HSE06 predicts that rhombohedral BaLaNO in #160 has a computed lowest direct bandgap of 1.930 eV.
HSE12 predicts that half-Heusler MgPtSb in F-43m (remark: without LO-TO splitting) has a highest phonon wavenumber at q = 0 (without LO–TO splitting) of 243 cm⁻¹.
MN15-L gives hexagonal KRbS in #194 a CBM effective mass of 0.37 m0.
PBEsol predicts that cubic IrAg<sub>3</sub> in #221 (remark: doubtful) has a near-Fermi-level density of states (DOS, window half-width ≈ 0.2 eV) of 0.775 states/eV per atom and a mean Fermi velocity ⟨v<sub>F</sub>⟩ of 4.289 10⁵ m/s.